Calculated properties

tetragonal PbGe₂ in I4₁/amd, #141; LDA (remark: doubtful: it includes the strain energy of another functional's geometry); energy of formation 0.2 eV/atom
Sr2MnO2Cl2 in I4/mmm; HSE06 (remark: doubtful: it includes the strain energy of another functional's geometry); energy of formation -2.5 eV/atom
monoclinic CaAs₂ in P2₁/m, #11; AM05; energy of formation -0.8 eV/atom
tetragonal Mg₂ZrCu₄Ge in P4/mmm, #123; HSE06; energy of formation 0.0 eV/atom